Calculated properties

unpassivated clean InN(10-10) surface, reaction AlCl3(g) → AlCl2* + Cl* (dissociative adsorption; AlCl2 goes to the N atom and Cl to the In atom) at two bonded surface atoms (bare In and bare N), 1.61 nm² slab cell
functional: r2SCAN+rVV10
remark: the saddle may be that of another motion
TS distance between the Al and N atoms that become bonded: 1.77 Å
TS distance between the Cl and In atoms that become bonded: 2.54 Å
R(Al-Cl) in the transition-state geometry, bond broken: 3.61 Å
lower bound on the imaginary frequency of the transition state: 38 cm⁻¹